Calculated properties

* Co3Si in Pm-3m: r2SCAN magnetization M 1.13 μ_B/atom
* Sn2Si4C5Ge in P2, neutral interstitial Si (Si_i), 24-atom simulation cell: HSE06 calculated widest band gap in the vicinity of the Fermi level 0.488 eV, calculated highest occupied to lowest unoccupied eigenvalue gap 0.488 eV
* Sb4In2Se3S5Cl2 in P1: PBEsol energy of mixing ΔE_mix (reference states: Sb2InSe4Cl and Sb2InS4Cl, both in space group C2/m) 8.070 meV atom⁻¹
* Co3Cr in Pm-3m, W at the Cr position (W_Cr), 1-in-8 replacement: r2SCAN (remark: doubtful) cell spin magnetic moment 33.49 μ_B